Computed values

1. amorphous indium gallium zinc oxide with an atomic ratio of In:Ga:Zn = 2:3:1, O atom (bonded to 3 Ga at 1.84 to 1.95 Å), undefected host, quenched structure no. 6: r2SCAN (remark: such values missed their lab check; a learned potential made the glass) ¹⁷O NMR quadrupolar coupling parameter C_Q 6.30 MHz, η (EFG) 0.14